Task: estimate the the study of a defect (r²SCAN, against HSE06's band edges) result for N replacing S in ordered GeSe0.75S0.25 (Pmn2_1, No. 31).
Answer: defect's formation energy in mid-gap, under the growth that favours it 1.54 eV

Q: What does the study of a defect (r²SCAN, against HSE06's band edges) give for an interstitial Fe atom in Sr3MoO6 (R-3, No. 148)?
A: The defect's formation energy in mid-gap, under the growth that favours it is -0.47 eV and the interstitial's formation energy in mid-gap, from its element is -0.47 eV.

Task: estimate the the study of a defect (r²SCAN+rVV10, against HSE06's band edges) result for Cr replacing Si in Ag2HgSiTe2Se2 (C2, No. 5).
Answer: defect's formation energy in mid-gap, under the growth that favours it 1.16 eV

Q: What does the study of a defect (r²SCAN+rVV10, against HSE06's band edges) give for an interstitial As atom in In5SnSb3Te (P1, No. 1)?
A: The defect's formation energy in mid-gap, under the growth that favours it is 2.27 eV and the interstitial's formation energy in mid-gap, from its element is 1.55 eV.

Q: What does the study of a defect (r²SCAN, against HSE06's band edges) give for interstitial N in wurtzite-stannite Cu2HgGeS4 (Pmn21)?
A: The defect's formation energy in mid-gap, under the growth that favours it is 3.45 eV and the interstitial's formation energy in mid-gap, from its element is 2.42 eV.

Q: What does the study of a defect (r²SCAN, against HSE06's band edges) give for P replacing O in cuprite (cuprous oxide)?
A: The defect's formation energy in mid-gap, under the growth that favours it is 5.56 eV.

Q: What does the study of a defect (r²SCAN+rVV10, against HSE06's band edges) give for interstitial O in RbNa2Bi (Pmmn)?
A: The defect's formation energy in mid-gap, under the growth that favours it is 0.67 eV and the interstitial's formation energy in mid-gap, from its element is -2.44 eV.

Q: What does the study of a defect (r²SCAN+rVV10, against HSE06's band edges) give for Sn replacing Te in HgBeTe2 (I-42d, No. 122)?
A: The defect's formation energy in mid-gap, under the growth that favours it is 2.06 eV.

Q: What does the study of a defect (r²SCAN+rVV10, against HSE06's band edges) give for interstitial Cd in MgBeTe2 (I-42d)?
A: The defect's formation energy in mid-gap, under the growth that favours it is 2.70 eV and the interstitial's formation energy in mid-gap, from its element is 2.59 eV.

Q: What does the study of a defect (r²SCAN, against HSE06's band edges) give for an interstitial Na atom in magnesium heptaboride (Imma, No. 74)?
A: The defect's formation energy in mid-gap, under the growth that favours it is 2.23 eV and the interstitial's formation energy in mid-gap, from its element is 2.20 eV.

Q: What does the study of a defect (r²SCAN+rVV10, against HSE06's band edges) give for an interstitial O atom in ordered Mg0.75Cd0.25Te (P-43m, No. 215)?
A: The defect's formation energy in mid-gap, under the growth that favours it is 2.56 eV and the interstitial's formation energy in mid-gap, from its element is -1.52 eV.

Q: What does the study of a defect (r²SCAN, against HSE06's band edges, with one trapped carrier's self-interaction removed) give for an interstitial Ag atom in wolframite-type gallium tantalate (P2/c, No. 13)?
A: The defect's formation energy in mid-gap, under the growth that favours it is 5.01 eV and the interstitial's formation energy in mid-gap, from its element is 5.01 eV.